Simulation summary

Crystal; Method; Remark; BDE at 0 K [eV]
cleavage of the PbO–Cl bond in gas-phase PbOCl; r2SCAN-D4//ωB97X-D3(BJ); not checked against measurements; 2.11